{"formula": "Ga2S3", "sg": "Cmc21", "case": "sheet, 2 layers", "xc": "HISS", "EA [eV]": 4.3}
{"formula": "O₁₀Te₂V₂Zn", "sg": "P-1", "case": "neutral O monovacancy (v_O) (site 1 of 5), simulation box of 30 atoms", "xc": "r2SCAN", "remark": "doubtful: differences from other cells or methods may come from unequal k-meshes, smearings or other settings", "maximum local spin moment [Bohr magnetons]": 0.768}
{"formula": "Co₄FeNi₇", "sg": "P-1", "xc": "r2SCAN+rVV10", "computed band gap Eg [eV]": 0.0}
{"formula": "As₄LaLuNa₆", "sg": "C2/m", "xc": "PET-OMAD-S (machine-learned potential)", "cell volume per atom [Å3/atom]": 23}